formula & case & functional & remark & change in vacuum level on adsorption (after minus before) [eV] \\
\hline
amorphous SiO$_2$ with 4.1 Si-CH$_3$ groups/nm² & intact adsorbed CF3COOH, coverage 0.69 per nm² & r2SCAN on r2SCAN+rVV10 geometries & one small patch, and a learned potential made the glass & 0.08 \\